Calculated properties

thermal ALD of Ru on Ru(10-11) from Ru(dmpd)2, then HCOOH (doses: 10 Pa for 2 s then 100 Pa for 10 s, with 5 s purges, dmpd: 2,4-dimethylpentadienyl) was studied in a mean-field microkinetic model on r2SCAN+rVV10//rev-vdW-DF2 (worse than guessing on published processes) (remark: this model missed its lab check; the model has no sink for the precursor's carbon, so any that stays limits growth; no growth of Ru, with solid C favoured; that may be false, as this functional puts deposition too far uphill), where its net growth per cycle of ruthenium at a deposition temperature of 100 °C equals 0.00 atoms/nm² and its net growth per cycle of ruthenium at a deposition temperature of 200 °C equals 0.00 atoms/nm².